{"formula": "HfNiP", "sg": "#62", "case": "vanadium replacing Hf, substituted fraction x = 1/8", "xc": "DFT (r2SCAN)", "substitution energy [eV]": 1.19}
{"formula": "(110) VMo surface", "sg": "#227", "case": "t_film = 17.2 Å", "xc": "hybrid DFT (HSE06)", "work function [eV]": 4.76}
{"formula": "ScIrSn", "sg": "P-62m", "xc": "PET-MAD-S 1.6 (machine-learned potential)", "energy of formation [eV/atom]": -0.87}
{"formula": "Sr2ZrTaO6", "sg": "P-1", "case": "neutral O vacancy (site 3 of 3), 30-atom cell", "xc": "MS-B86bl", "density of states within about 0.4 eV of the Fermi level [states/eV per atom]": 0.269}